[r2SCAN] Rh2Ti4S9 in P-3c1: interband ε2 (0.5 eV) = 69, interband ε2 (0.75 eV) = 38, interband ε2 (1 eV) = 19, interband ε2 (1.25 eV) = 16, interband ε2 (1.5 eV) = 15, interband ε2 (2 eV) = 11
[r2SCAN] WRu5Ga4 in P4/mmm: interband ε2 (0.5 eV) = 57, interband ε2 (0.75 eV) = 37, interband ε2 (1 eV) = 17, interband ε2 (1.25 eV) = 14, interband ε2 (1.5 eV) = 14, interband ε2 (2 eV) = 17